DFT results

Q: What does r2SCAN-D4//ωB97X-D3(BJ) give for the gas-phase dissociation Ni(dmamp) → Ni + dmamp (dmamp: 1-dimethylamino-2-methyl-2-propoxo) (remark: not checked against measurements; the double hybrid and the other functionals disagree; an electronic state is unsure)?
A: The energy required to break the bond at T = 0 K is 3.54 eV.

Task: estimate the PBE0-D3(BJ)//ωB97X-D3(BJ) result for the gas-phase dissociation AlMe(NCO) → AlMe + NCO (remark: not checked against measurements).
Answer: energy required to break the bond at T = 0 K 3.87 eV

Task: estimate the PBE0-D3(BJ)//ωB97X-D3(BJ) result for TaHCl → TaCl + H (gas phase) (remark: not checked against measurements; includes a large, rough spin-orbit shift; a ground state's spin is unsure).
Answer: energy required to break the bond at T = 0 K 3.01 eV

Q: What does r2SCAN-D4//ωB97X-D3(BJ) give for the gas-phase dissociation HfF4(NCMe) → HfF4 + MeCN (NCMe: acetonitrile) (remark: not checked against measurements)?
A: The energy required to break the bond at T = 0 K is 0.81 eV.

Task: estimate the B2GP-PLYP-D3(BJ)//ωB97X-D3(BJ) result for the gas-phase dissociation 1,3-C4F6 → C2F3 + C2F3 (parent molecule: hexafluoro-1,3-butadiene) (remark: not checked against measurements).
Answer: energy required to break the bond at T = 0 K 5.46 eV

Q: What does ωB97M-V//ωB97X-D3(BJ) give for the gas-phase dissociation MoO2(NMe2)2 → MoO(NMe2)2 + O (remark: not checked against measurements)?
A: The energy required to break the bond at T = 0 K is 6.47 eV.

Task: estimate the r2SCAN-D4//ωB97X-D3(BJ) result for the reaction AlCl(g) → Al(g) + Cl(g) (remark: not checked against measurements).
Answer: energy required to break the bond at T = 0 K 5.15 eV

Q: What does PBE0-D3(BJ)//ωB97X-D3(BJ) give for the gas-phase dissociation Ge(CH2SiMe3)Cl3 → GeCl3 + CH2SiMe3 (remark: not checked against measurements)?
A: The energy required to break the bond at T = 0 K is 3.33 eV.

Q: What does r2SCAN-D4//ωB97X-D3(BJ) give for the gas-phase dissociation SnH3(OMe) → SnH2(OMe) + H (remark: not checked against measurements)?
A: The energy required to break the bond at T = 0 K is 2.98 eV.

Task: estimate the r2SCAN-D4//ωB97X-D3(BJ) result for the gas-phase dissociation Ge(CH2tBu)Cl3 → GeCl3 + CH2tBu (remark: not checked against measurements).
Answer: energy required to break the bond at T = 0 K 2.96 eV

Task: estimate the B2GP-PLYP-D3(BJ)//ωB97X-D3(BJ) result for Si(SiCl<sub>3</sub>) → Si + SiCl<sub>3</sub> (gas phase) (remark: not checked against measurements).
Answer: energy required to break the bond at T = 0 K 2.69 eV

Q: What does PBE0-D3(BJ)//ωB97X-D3(BJ) give for Pt(PF<sub>3</sub>) → Pt + PF<sub>3</sub> (gas phase) (remark: not checked against measurements; includes a large, rough spin-orbit shift; a ground state's spin is unsure)?
A: The energy required to break the bond at T = 0 K is 2.89 eV.